Computed values

1. Ge4I3Br5 (space group Cm): rVV10 (remark: doubtful) directionally averaged hole effective mass (harmonic mean) 1.098 mₑ
2. RbSr2Ca3 (space group P4/mmm): PET-MAD-S 1.6 (machine-learned potential) incompressibility 10 GPa
3. BaCaAu2Sb2 (space group P-3m1, #164): GGA-PBEsol calculated energy gap 0.0 eV
4. NaAlGeO4 (space group I-4): SCAN+rVV10 cell volume per atom 14 Å³ per atom
5. Zr2SSeTe2 (space group P3m1, #156): rVV10 E_form -1.2 eV per atom
6. Nb2NiSi2 (space group P4/mbm): HSE06 hybrid DFT second-order elastic constant C33 293.0 GPa, second-order elastic constant C44 160.7 GPa, Hill-averaged Poisson ratio 0.276, speed of sound (longitudinal, polycrystalline) 7.082 km s⁻¹, transverse wave speed cT in a polycrystalline solid 3.942 km s⁻¹, Debye temperature from elastic constants 539.8 K
7. BeZnSn2As4 (space group I-42m): GGA-PBEsol second-order elastic constant C44 48.30 GPa, Hill-averaged Poisson ratio 0.259, speed of sound (longitudinal, polycrystalline) 4.591 km s⁻¹, transverse wave speed cT in a polycrystalline solid 2.618 km s⁻¹, Debye temperature from elastic constants 302.8 K
8. AlSiTe3 (space group C2/m): r2SCAN+rVV10 calculated energy gap 1.4 eV
9. Zn3GaAlS6 (space group R3m): GGA-PBEsol (remark: without LO-TO splitting) highest-frequency Γ mode without LO–TO splitting 429 1/cm
10. η-AuSn4 (space group Ccce, #68), +0.8% biaxial strain parallel to (010): r2SCAN-L D(E) averaged from about 0.2 eV below to about 0.2 eV above EF 0.444 states/eV per atom
11. InGa3P2As2 (space group P3m1, #156), at a pressure of 1 GPa: optB88-vdW calculated energy gap 0.2 eV
12. Ta6C5 (space group C2/m, #12): r2SCAN+SOC cell volume per atom 12 Å³ per atom